Q: What does vdW-DF give for orthorhombic CoSi₂Zr₂ [Immm, No. 71]?
A: The calculated Eg is 0.0 eV.

Q: What does SCC-DFTB+LJ (tight binding) give for monoclinic C₁₄H₈S₂ [P2₁/c, No. 14] (at 2 GPa)?
A: The average electron effective mass is 3.70 m₀.

Task: estimate the r2SCAN result for monoclinic CuKMgTe₂ [P2/c, No. 13] (remark: doubtful).
Answer: direction-averaged hole mass mh (harmonic mean) 0.779 m₀

Task: estimate the CHGNet 0.3.0 (machine-learned potential) result for hexagonal C₂GaW₃ [P6₃/mmc, No. 194] (at 12 GPa).
Answer: mean atomic volume 12 Å³ per atom

Task: estimate the vdW-DF-cx result for orthorhombic GaPd₂Pt₆ [Imm2, No. 44].
Answer: calculated Eg 0.0 eV

Task: estimate the HSE12s result for Sc2TiN3 [Cmcm].
Answer: calculated Eg 0.0 eV

Task: estimate the SevenNet-l3i5 (machine-learned potential) result for rhombohedral Cd₃MnTe₄ [R3m, No. 160] (remark: without LO-TO splitting).
Answer: highest phonon wavenumber at q = 0 (without LO–TO splitting) 173 1/cm

Task: estimate the MACE-MPA-0 (machine-learned potential) result for rhombohedral Cu₃Ir₂Mo₃ [R32, No. 155].
Answer: compression modulus 238 GPa

Q: What does PBEsol give for tetragonal GeMn₂V [P4/mmm, No. 123] (-1.2% biaxial strain in the (100) plane)?
A: The calculated Eg is 0.0 eV.

Q: What does PBEsol give for orthorhombic AgC₂N₃ [Pnma, No. 62] (-1.5% biaxial strain in the (001) plane)?
A: The calculated min. direct gap is 3.425 eV.

Q: What does r2SCAN give for tetragonal CuFe₂MoPt₄ [P4/mmm, No. 123] (+0.75% biaxial strain in the (001) plane)?
A: The net spin moment is 0.9 μ_B/atom.

Q: What does HSE06 give for orthorhombic CdMg₂S₂Te [Cmc2₁, No. 36] (+3% biaxial strain in the (001) plane)?
A: The calculated min. direct gap is 2.952 eV, the E_strained − E_unstrained is 11.79 meV/atom and the mean in-plane normal stress in the tension-positive convention is 2.386 GPa.

Task: estimate the EAM (force field) result for monoclinic Mo₄Ta₂Ti [C2/m, No. 12].
Answer: Hill shear modulus 92.48 GPa, isotropic Young's modulus in the Voigt–Reuss–Hill (VRH) scheme 242.6 GPa, Poisson's ratio (Voigt–Reuss–Hill average) 0.311, speed of sound (longitudinal, polycrystalline) 5.426 km s⁻¹, isotropic aggregate VS 2.839 km s⁻¹ and elastic-constant Debye temperature TD 372.1 K

Q: What does RPA@r2SCAN give for trigonal Al₃GaN₃Sb [P3m1, No. 156]?
A: The formation energy per atom is -1.0 eV per atom.

Task: estimate the r2SCAN result for rhombohedral IrNi₃Y₂ [R3̄m, No. 166].
Answer: unit-cell parameter a 5.044 Å, cell length c 12.87 Å, volumetric mass density 9.592 g/cm³ and average nearest-neighbour interatomic distance 2.682 Å

Task: estimate the r2SCAN result for triclinic As₁₀Fe₄O₂₂Pb [P1̄, No. 2] (+0.5% biaxial strain in the (001) plane) (remark: not the ground state).
Answer: net spin moment 0.5 μ_B/atom

Q: What does LDA+U give for tetragonal HfMgO₃ [P4mm, No. 99] (remark: doubtful)?
A: The direction-averaged hole mass mh (harmonic mean) is 1.716 m₀.

Q: What does r2SCAN give for tetragonal Al₆CoCuPt [P4mm, No. 99]?
A: The formation energy per atom is -0.4 eV per atom.

Task: estimate the LDA result for cubic AlCr₄CuSe₈ [F4̄3m, No. 216] (+1% uniaxial strain along [110]).
Answer: net spin moment 0.9 μ_B/atom

Task: estimate the PBEsol result for trigonal IrKS₂ [P3̄m1, No. 164].
Answer: C13 39.36 GPa, C33 111.7 GPa, C44 31.14 GPa, Poisson's ratio (Voigt–Reuss–Hill average) 0.273, speed of sound (longitudinal, polycrystalline) 4.660 km s⁻¹ and isotropic aggregate VS 2.603 km s⁻¹

Task: estimate the evGW0@r2SCAN result for Y3TaO7 [Cmcm] (+2.25% shear strain between [001] and [100]).
Answer: calculated Eg 5.8 eV

Q: What does LDA give for CrS2 [Fd-3m]?
A: The mean atomic volume is 16 Å³ per atom.

Task: estimate the PBEsol result for rhombohedral Ba₄HgPb₂ [R3̄m, No. 166] (on the lattice of Sr4HgPb2).
Answer: compression modulus 37 GPa

Q: What does r2SCAN give for tetragonal AgAlNi₂Te₄ [I4̄2m, No. 121]?
A: The volumetric mass density is 5.984 g/cm³, the average nearest-neighbour interatomic distance is 2.533 Å, the unit-cell parameter a is 6.002 Å, the cell length c is 11.75 Å and the mean bond length between the Ni site and its 4 nearest neighbours is 2.480 Å.